Calculated properties

When an O vacancy near the interface of GeO2 on Ge(001) (2.5 Å into the amorphous GeO2 from interface 2, at a site bonded to 2 Ge) is calculated with TASK (remark: one site in one model; one charge is only metastable; the same calculation in HSE06 missed its lab check), the Et − Ev (0/-1), Ge is 1.10 eV.